Formula & Symmetry & Functional & Remark & ΔHf [eV per atom] \\
\hline
MoNb6 & C2/m, monoclinic & DFT-HSE06 & - & -0.04 \\
Au5InGe & P4/mmm & DFT-PBEsol & - & -0.04 \\
FrInO2 & I-42d & DFT-r2SCAN & - & -1.63 \\
Zn2MgCdTe4 & I-4, tetragonal & DFT-r2SCAN & - & -0.68 \\
Al3NP2 & P3m1, trigonal & DFT-PBEsol & - & -0.59 \\
RbBC & P63/mmc, hexagonal & DFT-HSE06 & - & 0.47 \\
Cd4K2RbCsAs4 & C2/m, monoclinic & DFT-r2SCAN & - & -0.53 \\
BiVY2O8 & I-4m2, tetragonal & DFT (LDA) & doubtful: it includes the strain energy of another functional's geometry & -2.64 \\